Crystal	Symmetry	System	Method	Remark	Result
Fe2CoMn	P4/mmm	on the lattice of Fe2CoPd	DFT-PBEsol	-	net magnetic moment μ 2.34 μ_B/atom
CuCdAsBr	-	sheet, on the lattice of CuZnAsBr	DFT-PBE	doubtful	electron work function 4.79 eV
Ir2TlGe2	P-3m1	-	optB86b-vdW	doubtful: it includes the strain energy of another functional's geometry	heat of formation 0.11 eV/atom
MgHgSe2	R3m	+0.8% biaxial strain in the (0001) plane	HSE06@PBE	-	calculated band gap 0.93 eV